Simulation summary

r²SCAN gives the Cl_i-As_Si complex in Si (charge 0, Cs symmetry, local vibrational mode: the only one, mainly a stretch of Si-Cl) an isotope shift of the harmonic wavenumber (³⁷Cl in place of ³⁵Cl at the defect's Cl) of -5.6 cm-1 and a harmonic frequency shift on substituting ³⁰Si for ²⁸Si at a neighboring site 2.06 Å from the defect Cl atom of -7.6 cm-1.
r²SCAN gives C_i in 4H-CSi (4H polytype, charge -2, C1 symmetry, local vibrational mode: the highest of 2, an asymmetric C-C-Si stretch) a change in harmonic wavenumber when the defect's carbon-12 atom is replaced by carbon-13 of -33.8 cm-1 and a harmonic frequency shift on substituting ¹³C for ¹²C at a neighbouring site 1.47 Å from the defect C atom of -13.9 cm-1.
r²SCAN gives the Mg_Hf-C_O complex in baddeleyite-type HfO2 (charge +1, at a 3-fold site of O, C1 symmetry, local vibrational mode: the only one) (remark: its lab check passed, but had no case like this) a change in harmonic wavenumber when the defect's carbon-12 atom is replaced by carbon-13 of -24.3 cm-1.